- pristine Mo(110), surface Mo atom (bonded to 10 Mo, and to Zn of the adsorbate; level with the adsorbate-free surface's top heavy atom; one of 3 alike) beside the adsorbed product of the step ZnEt2 → ZnEt* + Et*, adsorbate coverage of 0.89 per nm²: r2SCAN on r2SCAN+rVV10 geometries (remark: the product may have lower forms) net Bader charge of the molybdenum atom in the ground state -0.03 e, final-state Bader charge of Mo, including the core-hole charge -0.48 e, initial-state Mo 3d5/2 CLS range over like atoms (max − min) 0.07 eV